Computed values

Calculations on AgZn2GaSe4 [I-42m] with AMSET without the carriers' screening of phonons (r²SCAN's bands fitted to HSE06's, with spin-orbit coupling) yield an AMSET hole drift mobility at T = 600 K of 13 cm²/Vs, an AMSET power factor S²σ at optimal hole doping at 600 K of 11.0 μW/(cm K²), a Seebeck coefficient calculated with AMSET at 600 K and a hole concentration of 10¹⁹ cm⁻³ of 424 μV/K, a peak p-type ZT at 600 K with an assumed lattice thermal conductivity of 0.47, a hole drift mobility along the second-best axis at T = 600 K from AMSET of 13 cm²/Vs and a polar optical phonon scattering rate of holes in the pure crystal at 600 K of 146.3 per ps.
With r²SCAN+rVV10, we obtain for the (103) chalcopyrite ZnGeSb$_{2}$ surface (remark: may be polar) a surface energy of 0.8 J/m2.